Computed values

RuCo3Si4 [R3], Bi substituting for Si (next to 5 Co, 2 Ru and 6 Si), 6.25% Bi by PBE → lattice constant a 6.484 Å, lattice constant c 7.951 Å, mean distance from the doped site to its 13 nearest neighbours 2.754 Å, change in volume per atom 4.087 %
rhombohedral CdZnS2(11-20) surface [R3m], 6.0 Å film by PBEsol (remark: doubtful: it includes the strain energy of another functional's geometry) → surface energy 0.45 J/m2
LiCr3O8 [Pnnm], Be substituting for Li, 1 in 4 by r2SCAN (remark: not the ground state; doubtful) → substitution energy 0.22 eV
cubic FeIrAl2(110) surface [Fm-3m], 4.1 Å film by PBEsol → density of states within about 0.2 eV of the Fermi level 0.985 states/eV per atom, spin polarisation near the Fermi level -54.07 %, largest spin moment on one atom 2.312 μB
trigonal InGaNAs [P3m1], neutral vacant N site, 36-atom cell, from the pure elements by PBE (remark: doubtful: it includes the strain energy of another functional's geometry) → defect formation energy 1.16 eV
tetragonal In4AlP2As3(100) surface [I-4m2], 8.4 Å film by vdW-DF-cx (remark: doubtful: it includes the strain energy of another functional's geometry) → surface energy 0.72 J/m2
triclinic Si4Ge3Sn [P1], neutral vacant Si site (next to 3 Si and 1 Sn), 32-atom cell by r2SCAN → mean outward shift of the defect site's first shell of neighbours -0.439 Å, largest shift of a host atom 1.878 Å
lonsdaleite (C) [P63/mmc], (0001) surface, 6.2 Å film, hydrogen-capped by HSE06@PBE → calculated band gap 3.37 eV; vs experiment: bulk C (diamond, Fd-3m): band gap 5.5 eV (300 K)
triclinic MoAl5 [P-1], Ge replacing Al (next to 9 Al and 3 Mo), 1 in 30 by r2SCAN → lattice constant a 4.902 Å, lattice constant b 4.902 Å, lattice constant c 9.190 Å, mean distance from the doped site to its 12 nearest neighbours 2.787 Å, change in volume per atom 0.095 %
rutile VO2 [P42/mnm] by AM05 → density of states within about 0.2 eV of the Fermi level 0.525 states/eV per atom, spin polarisation near the Fermi level 77.12 %, largest spin moment on one atom 1.000 μB
cubic Fe3Ru [Pm-3m] by revPBE (remark: doubtful: it includes the strain energy of another functional's geometry) → energy of formation 0.31 eV/atom
K2AgBi [Cmcm] by PBE → lattice constant a 10.78 Å, lattice constant b 8.473 Å, lattice constant c 6.471 Å, density 4.439 g/cm³, mean distance to the nearest neighbour 3.236 Å, mean distance from Ag to its 2 nearest neighbours 2.817 Å